First-principles data

the gas-phase dissociation GaMe(SMe)⁻ → GaMe + SMe⁻
functional: ωB97M-V//ωB97X-D3(BJ)
remark: not checked against measurements
0 K dissociation energy: 1.58 eV

gas-phase dissociation AlMe(OH)⁺ → AlMe⁺ + OH
functional: ωB97M-V//ωB97X-D3(BJ)
remark: not checked against measurements
0 K dissociation energy: 5.11 eV